DFT results

HfSc2Cu (space group P4/mmm, no. 123) | HSE06 | calculated bandgap: 0.00 eV
Ba4N4ClF (space group C2, no. 5) | PBEsol | volume: 21.3 Å³/atom
CaTa2O6 (space group P4/mmm) | HSE06 | formation enthalpy: -3.11 eV/atom
CdMn3Se2Te2 (space group R3m, no. 160), at a pressure of 1.5 GPa | PET-OMat-S (machine-learned potential) (remark: not the ground state) | volume: 28.8 Å³/atom
Y2TiIrSi2 (space group P-4m2, no. 115) | PET-OMat-S (machine-learned potential) | bulk modulus B0: 105 GPa
ordered InAs0.4P0.4Sb0.2 (space group P1, no. 1), P1 chemical order, 56% hetero-pairs | PBEsol | calculated bandgap: 0.00 eV
Hf7Ru (space group I4/mmm, no. 139) | MACE-MPA-0 (machine-learned potential) (remark: doubtful: it relaxed to a cell whose proportions differ from the given one's by over 8%) | formation enthalpy: -0.06 eV/atom
Rb2GeBr3Cl2I (space group Cm, no. 8), Cm chemical order, 60% hetero-pairs | PET-MAD-S 1.6 (machine-learned potential) | volume: 32.9 Å³/atom
MoPt (space group Pmma), -0.5% uniaxial strain along [100] | PET-MAD-S 1.6 (machine-learned potential) | volume: 15.1 Å³/atom
Rb3SbF6 (space group R3, no. 146) | PBEsol | electron band mass: 2.03 m_e
ZnRh7 (space group Fm-3m, no. 225) | HSE12 | volume: 13.4 Å³/atom
Hg5BeS3Se3 (space group P3m1) | HSE06 | calculated Eg^dir: 0.248 eV